DFT results

According to HSE06 on r2SCAN geometries, a Zn atom (bonded to 5 O; 2.13 Å from the defect) at an O vacancy (charge +2; the missing O was bonded to 1 In, 1 Ga and 2 Zn; nearest metals Zn at 2.0 Å, Ga at 2.1 Å, Zn at 2.1 Å, In at 2.9 Å and Zn at 3.1 Å) in low-density amorphous structure of InGaZnO4 at 4.75 grams per cubic centimetre (remark: such values missed their lab check; a learned potential made the glass) has a zinc-67 quadrupolar coupling C_Q of -26.1 MHz.